## gas-phase reaction CBr3 → CBr2 + Br
PBE0-D3(BJ) results
R(C-Br_LG) in the reactant, LG = leaving group: 1.862 Å
total Wiberg-Mayer bond order to the dissociating ligand: 1.12
k_rel (relaxed force constant) of the bond undergoing dissociation: 281 N/m
QTAIM charge of the leaving ligand in the reactant: 0.04 e
electronic dissociation energy to unrelaxed fragments: 267 kJ/mol